Computed values

Formula	Case	Method	Remark	Result
gas-phase abstraction Ir(MeCp)(cod) + OH → Ir(cyclo[CH2CH2CHCHCH2CHCHCH])(MeCp) + H2O	cod: 1,5-cyclooctadiene	transition-state theory with Eckart tunneling on ωB97M-V//ωB97X-D3(BJ)	not checked against measurements; overstated, as the saddle lies below the reactants	log₁₀[k_∞(100 °C)/(cm³ molec⁻¹ s⁻¹)] -11.1; log₁₀[k_∞(200 °C)/(cm³ molec⁻¹ s⁻¹)] -11.6; log₁₀[k_∞(300 °C)/(cm³ molec⁻¹ s⁻¹)] -11.9; log₁₀[k_∞(400 °C)/(cm³ molec⁻¹ s⁻¹)] -12.1
protonolysis reaction TaCl5(g) + CH3OH(g) → Ta(CH3O)Cl4(g) + HCl(g)	-	transition-state theory with Eckart tunneling on PW6B95-D3(BJ)//ωB97X-D3(BJ)	the same calculation in ωB97M-V missed its lab check on rates; overstated, as the saddle lies below the reactants	log₁₀[k_∞(100 °C)/(cm³ molec⁻¹ s⁻¹)] -13.5; log₁₀[k_∞(200 °C)/(cm³ molec⁻¹ s⁻¹)] -13.5; log₁₀[k_∞(300 °C)/(cm³ molec⁻¹ s⁻¹)] -13.5; log₁₀[k_∞(400 °C)/(cm³ molec⁻¹ s⁻¹)] -13.5
the gas-phase abstraction SiHCl3 + H → SiHCl2 + HCl	-	transition-state theory with Eckart tunneling on PW6B95-D3(BJ)//ωB97X-D3(BJ)	-	log₁₀[k_∞(100 °C)/(cm³ molec⁻¹ s⁻¹)] -19.4; log₁₀[k_∞(200 °C)/(cm³ molec⁻¹ s⁻¹)] -17.5; log₁₀[k_∞(300 °C)/(cm³ molec⁻¹ s⁻¹)] -16.2; log₁₀[k_∞(400 °C)/(cm³ molec⁻¹ s⁻¹)] -15.4
gas-phase reaction CoCp(CO)2 + Si(OH)4 → Co(OSi(OH)3)(CO)2 + CpH	second reactant: a molecular model of a silanol, in a model with no Si-H; surface modeled: silica	transition-state theory with Eckart tunneling on PBE0-D3(BJ)//ωB97X-D3(BJ)	not checked against measurements; needs a change of spin, so may be far slower	log10 of the high-pressure-limit rate constant (cm³ molecule⁻¹ s⁻¹) for the triplet pathway at 100 °C -25.4; log10 of the high-pressure-limit rate constant (cm³ molecule⁻¹ s⁻¹) for the triplet pathway at 200 °C -23.0; log10 of the high-pressure-limit rate constant (cm³ molecule⁻¹ s⁻¹) for the triplet pathway at 300 °C -21.4; log10 of the high-pressure-limit rate constant (cm³ molecule⁻¹ s⁻¹) for the triplet pathway at 400 °C -20.3
the gas-phase protolysis Ir(MeCp)(cod) + HCOOH → Ir(HCOO)(cod) + MeCpH	MeCpH: 1-methylcyclopentadiene, cod: 1,5-cyclooctadiene	transition-state theory with Eckart tunneling on ωB97M-V//ωB97X-D3(BJ)	this method missed its lab check on rates; part of the path wasn't followed, so the barrier may be higher	log₁₀[k_∞(100 °C)/(cm³ molec⁻¹ s⁻¹)] -31.3; log₁₀[k_∞(200 °C)/(cm³ molec⁻¹ s⁻¹)] -28.0; log₁₀[k_∞(300 °C)/(cm³ molec⁻¹ s⁻¹)] -25.8; log₁₀[k_∞(400 °C)/(cm³ molec⁻¹ s⁻¹)] -24.2
the gas-phase silylation MoOCl4 + SiH2Cl2 → MoO(SiHCl2)Cl3 + HCl	-	transition-state theory with Eckart tunneling on ωB97M-V//ωB97X-D3(BJ) (ωB97X-V for some structures)	not checked against measurements	log₁₀[k_∞(100 °C)/(cm³ molec⁻¹ s⁻¹)] -33.0; log₁₀[k_∞(200 °C)/(cm³ molec⁻¹ s⁻¹)] -29.1; log₁₀[k_∞(300 °C)/(cm³ molec⁻¹ s⁻¹)] -26.5; log₁₀[k_∞(400 °C)/(cm³ molec⁻¹ s⁻¹)] -24.6
gas-phase reaction HfCpCl3 + cyclo[OSiH2OSiH2OSiH2] → Hf(OSiH2OSiH2OSiH2(cyclo[CHCHCHCHCH]))Cl3	second reactant: a molecular model of a siloxane ring of three Si; surface modeled: silica	transition-state theory with Eckart tunneling on PW6B95-D3(BJ)//ωB97X-D3(BJ)	not checked against measurements	log₁₀[k_∞(100 °C)/(cm³ molec⁻¹ s⁻¹)] -41.0; log₁₀[k_∞(200 °C)/(cm³ molec⁻¹ s⁻¹)] -35.7; log₁₀[k_∞(300 °C)/(cm³ molec⁻¹ s⁻¹)] -32.3; log₁₀[k_∞(400 °C)/(cm³ molec⁻¹ s⁻¹)] -29.8
vapor-phase conversion of PtCl2(CO)2 into PtH(SiHCl2)Cl2(CO)2 via SiH2Cl2 oxidative addition	-	transition-state theory with Eckart tunneling on PBE0-D3(BJ)//ωB97X-D3(BJ)	the same calculation in ωB97M-V missed its lab check on rates; may be far slower at low pressure	log₁₀[k_∞(100 °C)/(cm³ molec⁻¹ s⁻¹)] -28.0; log₁₀[k_∞(200 °C)/(cm³ molec⁻¹ s⁻¹)] -25.2; log₁₀[k_∞(300 °C)/(cm³ molec⁻¹ s⁻¹)] -23.3; log₁₀[k_∞(400 °C)/(cm³ molec⁻¹ s⁻¹)] -22.0
vapor-phase conversion of RuCl2(CO)2 into RuH(NH2)Cl2(CO)2 via NH3 oxidative addition	-	transition-state theory with Eckart tunneling on ωB97M-V//ωB97X-D3(BJ)	this method missed its lab check on rates; may be far slower at low pressure; the pair may be trapped as a complex	log₁₀[k_∞(100 °C)/(cm³ molec⁻¹ s⁻¹)] -25.3; log₁₀[k_∞(200 °C)/(cm³ molec⁻¹ s⁻¹)] -22.8; log₁₀[k_∞(300 °C)/(cm³ molec⁻¹ s⁻¹)] -21.2; log₁₀[k_∞(400 °C)/(cm³ molec⁻¹ s⁻¹)] -20.0
formation of BCl2 and CH3Cl from BCl3 and CH3 via gas-phase abstraction	-	transition-state theory with Eckart tunneling on ωB97M-V//ωB97X-D3(BJ)	-	log₁₀[k_∞(100 °C)/(cm³ molec⁻¹ s⁻¹)] -33.7; log₁₀[k_∞(200 °C)/(cm³ molec⁻¹ s⁻¹)] -29.2; log₁₀[k_∞(300 °C)/(cm³ molec⁻¹ s⁻¹)] -26.3; log₁₀[k_∞(400 °C)/(cm³ molec⁻¹ s⁻¹)] -24.3
gas-phase silylation Ru(CH3)Cp(CO)2 + SiH4 → Ru(SiH3)(CH3)(CO)2 + CpH	-	transition-state theory with Eckart tunneling on ωB97M-V//ωB97X-D3(BJ)	not checked against measurements; part of the path wasn't followed, so the barrier may be higher	log₁₀[k_∞(100 °C)/(cm³ molec⁻¹ s⁻¹)] -35.9; log₁₀[k_∞(200 °C)/(cm³ molec⁻¹ s⁻¹)] -31.0; log₁₀[k_∞(300 °C)/(cm³ molec⁻¹ s⁻¹)] -27.8; log₁₀[k_∞(400 °C)/(cm³ molec⁻¹ s⁻¹)] -25.4
oxygen-transfer redox reaction MoOF4(g) + CO(g) → MoF4(g) + CO2(g)	-	transition-state theory with Eckart tunneling on PW6B95-D3(BJ)//ωB97X-D3(BJ)	the same calculation in ωB97M-V missed its lab check on rates; spin-contaminated; part of the path wasn't followed, so the barrier may be higher; needs a change of spin, so may be far slower	log10(k_∞/cm³ molecule⁻¹ s⁻¹) at 100 °C on the singlet surface -37.8; log10(k_∞/cm³ molecule⁻¹ s⁻¹) at 200 °C on the singlet surface -32.5; log10(k_∞/cm³ molecule⁻¹ s⁻¹) at 300 °C on the singlet surface -29.0; log10(k_∞/cm³ molecule⁻¹ s⁻¹) at 400 °C on the singlet surface -26.5
abstraction ZnCl2(g) + H(g) → ZnCl(g) + HCl(g)	-	transition-state theory with Eckart tunneling on CCSD(T)//ωB97X-D3(BJ)	this method's rates of abstraction were about tenfold off measurements; its basis overbinds saddles with such heavy atoms, so the barrier is probably too low	log₁₀[k_∞(100 °C)/(cm³ molec⁻¹ s⁻¹)] -14.6; log₁₀[k_∞(200 °C)/(cm³ molec⁻¹ s⁻¹)] -13.5; log₁₀[k_∞(300 °C)/(cm³ molec⁻¹ s⁻¹)] -12.8; log₁₀[k_∞(400 °C)/(cm³ molec⁻¹ s⁻¹)] -12.3
the gas-phase ligand exchange TiBr4 + SiH2Cl2 → TiBr3Cl + SiH2BrCl	-	transition-state theory with Eckart tunneling on PBE0-D3(BJ)//ωB97X-D3(BJ)	not checked against measurements	log₁₀[k_∞(100 °C)/(cm³ molec⁻¹ s⁻¹)] -28.0; log₁₀[k_∞(200 °C)/(cm³ molec⁻¹ s⁻¹)] -25.1; log₁₀[k_∞(300 °C)/(cm³ molec⁻¹ s⁻¹)] -23.2; log₁₀[k_∞(400 °C)/(cm³ molec⁻¹ s⁻¹)] -21.8
abstraction MoBr4(g) + H(g) → MoBr3(g) + HBr(g)	-	transition-state theory with Eckart tunneling on PBE0-D3(BJ)//ωB97X-D3(BJ)	not checked against measurements	log₁₀[k_∞(100 °C)/(cm³ molec⁻¹ s⁻¹)] -10.6; log₁₀[k_∞(200 °C)/(cm³ molec⁻¹ s⁻¹)] -10.4; log₁₀[k_∞(300 °C)/(cm³ molec⁻¹ s⁻¹)] -10.3; log₁₀[k_∞(400 °C)/(cm³ molec⁻¹ s⁻¹)] -10.2
gas-phase reaction Al(CH3)3 + Si(NH2)4 → Al(NHSi(NH2)3)(CH3)2 + CH4	second reactant: a molecular model of an amino group; surface modeled: silicon nitride	transition-state theory with Eckart tunneling on r²SCAN-D4//ωB97X-D3(BJ)	not checked against measurements	log₁₀[k_∞(100 °C)/(cm³ molec⁻¹ s⁻¹)] -14.1; log₁₀[k_∞(200 °C)/(cm³ molec⁻¹ s⁻¹)] -14.1; log₁₀[k_∞(300 °C)/(cm³ molec⁻¹ s⁻¹)] -14.2; log₁₀[k_∞(400 °C)/(cm³ molec⁻¹ s⁻¹)] -14.1